Calculated properties

rutile-type calcium chloride | LDA | energy per atom referenced to the Pnnm structure 4.25 meV/atom